According to binary-encounter-Bethe (BEB) theory on Hartree-Fock orbitals with an ωB97M-V threshold, gaseous Ru(CO)4(thf) (name: tetracarbonyl(tetrahydrofuran)ruthenium) (remark: not checked against measurements; Hartree-Fock's electronic state may differ from DFT's) has a total electron-impact ionization cross section at 8 eV of 0.0887 Å², a total electron-impact ionization cross section at 10 eV of 0.686 Å², a total electron-impact ionization cross section at 12 eV of 1.44 Å², a total electron-impact ionization cross section at 15 eV of 2.89 Å², a total electron-impact ionization cross section at 20 eV of 6.93 Å² and a total electron-impact ionization cross section at 30 eV of 15.1 Å².
At the binary-encounter-Bethe (BEB) theory on Hartree-Fock orbitals with an ωB97M-V threshold level, gaseous CoMe (name: methylcobalt) (remark: not checked against measurements; Hartree-Fock's electronic state may differ from DFT's) shows a total electron-impact ionization cross section at 8 eV of 0.0715 Å², a total electron-impact ionization cross section at 10 eV of 0.486 Å², a total electron-impact ionization cross section at 12 eV of 0.993 Å², a total electron-impact ionization cross section at 15 eV of 1.78 Å², a total electron-impact ionization cross section at 20 eV of 3.11 Å² and a total electron-impact ionization cross section at 30 eV of 4.85 Å².
According to binary-encounter-Bethe (BEB) theory on Hartree-Fock orbitals with an ωB97M-V threshold, gaseous Rh(cod) (name: (1,5-cyclooctadiene)rhodium) (remark: not checked against measurements; Hartree-Fock's electronic state may differ from DFT's) has a total electron-impact ionization cross section at 8 eV of 0.348 Å², a total electron-impact ionization cross section at 10 eV of 1.07 Å², a total electron-impact ionization cross section at 12 eV of 2.47 Å², a total electron-impact ionization cross section at 15 eV of 5.31 Å², a total electron-impact ionization cross section at 20 eV of 10.7 Å² and a total electron-impact ionization cross section at 30 eV of 18.5 Å².
According to binary-encounter-Bethe (BEB) theory on Hartree-Fock orbitals with an ωB97M-V threshold, gaseous InMe2(Me-amd) (name: (N,N'-dimethylacetamidinato)dimethylindium) (remark: not checked against measurements) has a total electron-impact ionization cross section at 8 eV of 0.0962 Å², a total electron-impact ionization cross section at 10 eV of 0.609 Å², a total electron-impact ionization cross section at 12 eV of 1.51 Å², a total electron-impact ionization cross section at 15 eV of 3.48 Å², a total electron-impact ionization cross section at 20 eV of 8.52 Å² and a total electron-impact ionization cross section at 30 eV of 16.0 Å².
At the binary-encounter-Bethe (BEB) theory on Hartree-Fock orbitals with an ωB97M-V threshold level, gaseous InH2(PH3) (name: dihydrido(phosphine)indium) (remark: not checked against measurements) shows a total electron-impact ionization cross section at 8 eV of 0.385 Å², a total electron-impact ionization cross section at 10 eV of 0.907 Å², a total electron-impact ionization cross section at 12 eV of 1.68 Å², a total electron-impact ionization cross section at 15 eV of 2.98 Å², a total electron-impact ionization cross section at 20 eV of 5.27 Å² and a total electron-impact ionization cross section at 30 eV of 7.99 Å².
According to binary-encounter-Bethe (BEB) theory on Hartree-Fock orbitals with an ωB97M-V threshold, gaseous Ti(OtBu)2 (name: bis(tert-butoxo)titanium) (remark: not checked against measurements; Hartree-Fock's electronic state may differ from DFT's) has a total electron-impact ionization cross section at 8 eV of 0.266 Å², a total electron-impact ionization cross section at 10 eV of 0.560 Å², a total electron-impact ionization cross section at 12 eV of 1.02 Å², a total electron-impact ionization cross section at 15 eV of 2.98 Å², a total electron-impact ionization cross section at 20 eV of 8.76 Å² and a total electron-impact ionization cross section at 30 eV of 17.6 Å².
At the binary-encounter-Bethe (BEB) theory on Hartree-Fock orbitals with an ωB97M-V threshold level, gaseous GaH(OtBu) (name: (tert-butoxo)hydridogallium) (remark: not checked against measurements) shows a total electron-impact ionization cross section at 8 eV of 0.0278 Å², a total electron-impact ionization cross section at 10 eV of 0.304 Å², a total electron-impact ionization cross section at 12 eV of 0.622 Å², a total electron-impact ionization cross section at 15 eV of 1.78 Å², a total electron-impact ionization cross section at 20 eV of 5.02 Å² and a total electron-impact ionization cross section at 30 eV of 9.88 Å².
According to binary-encounter-Bethe (BEB) theory on Hartree-Fock orbitals with an ωB97M-V threshold, gaseous GaMe2(NMe3) (name: dimethyl(trimethylamine)gallium) (remark: not checked against measurements) has a total electron-impact ionization cross section at 8 eV of 0.688 Å², a total electron-impact ionization cross section at 10 eV of 1.25 Å², a total electron-impact ionization cross section at 12 eV of 2.01 Å², a total electron-impact ionization cross section at 15 eV of 3.49 Å², a total electron-impact ionization cross section at 20 eV of 7.60 Å² and a total electron-impact ionization cross section at 30 eV of 13.7 Å².